Computed values

formula & system & functional & remark & initial-state oxygen 1s core-electron binding energy minus its mean value in the film without defects [eV] & ΔE$_{B}$(O 1s, initial state) with respect to the same site in the defect-free cell [eV] \\
\hline
a-InGaZnO$_{4}$ (cooling rate 270 K/ps) & O atom (bonded to 1 In and 2 Ga; 3.17 Å from the defect) at an O vacancy holding one H (charge -1; as H on metal; the missing O was bonded to 2 In and 2 Ga; nearest metals Ga at 1.8 Å, Ga at 2.3 Å, In at 2.5 Å, Zn at 3.4 Å and In at 3.5 Å) & r2SCAN & not checked against measurements; a learned potential made the glass; the structure isn't a minimum in HSE06; it may ionize in a larger cell; metals trap two of the electrons, and in HSE06 such forms are almost never as stable as charge +1; includes a lasting rearrangement of the glass; without the cell's charged background, about 0.2 eV higher per unit of positive charge; with the core hole its sign may differ & 0.01 & -0.11 \\